Computed values

NaLiTi4O6 in P-3m1 (2 + 2 superlattice) was studied in GGA-PBE, where its volume equals 10.0 Å3/atom.
HfSi2C3 in P63mc, hexagonal was studied in LDA, where its volume equals 11.9 Å3/atom.